Simulation summary

crystal; system; theory; remark; result
amorphous indium gallium oxide (1:2 In:Ga) with one O replaced by N; relative to half a molecule each of N2 and O2, electron chemical potential at the CBM, O site with original nearest neighbours Ga at 1.84, 1.88 Å and In at 2.17 Å; HISS; "a learned potential made the glass; not checked against measurements, and a related check on crystals missed; one site in one model; includes a lasting rearrangement of the glass"; formation energy in charge state +1 5.87 eV
H_i in the interfacial region of GeO2 on Ge(001); 6.3 Å into the Ge from interface 1, bonded to 2 Ge at charge +1, bonded to 1 Ge at charge -1, Fermi level at the VBM of Ge, against H2 molecules; DFT (r2SCAN); "one site in one model; not checked against measurements"; "defect formation energy in charge state +1 1.38 eV; defect formation energy in charge state 0 1.67 eV"
Al(Me-amd)(C2H5) on the Al/Ni-terminated NiAl(110) surface; Me-amd: N,N'-dimethylacetamidinate; r2SCAN+rVV10//rev-vdW-DF2; the same calculation in rev-vdW-DF2 missed its lab check; formation energy relative to Al(s), CH4(g), NH3(g) and H2(g) 3.75 eV
one excess H2O in molecular or dissociated (2 OH) form in a-InGaZnO (In/Ga/Zn = 1/3/2); at a site beside a void where it rests at charge 0 as two hydroxyls, with O bonded to Zn at 1.94 Å, In at 2.14 Å, Zn at 2.39 Å, and O bonded to Zn at 2.04 Å, In at 2.18 Å, In at 2.42 Å, Fermi level at the conduction band minimum, against water vapour; HSE06 (relaxed in HSE06); "a learned potential made the glass; not checked against measurements, and a related check on crystals missed; without dispersion; one site in one model"; formation energy in charge state 0 -0.77 eV